Simulation summary

GaN, Li at the Ga position, charge -2, C3v symmetry, local vibrational mode: the 3rd highest of 7, 2-fold degenerate, in a phonon gap | r2SCAN meta-GGA | share of the mode's kinetic energy (on the defect's Li) 0.57 | share of the mode's kinetic energy (on an N 2.02 Å from the defect's Li, the highest in share of 3 such) 0.13 | share of the mode's kinetic energy (on an N 2.02 Å from the defect's Li, the 2nd highest in share of 3 such) 0.11 | share of the mode's kinetic energy (on an N 2.02 Å from the defect's Li, the 3rd highest in share of 3 such) 0.08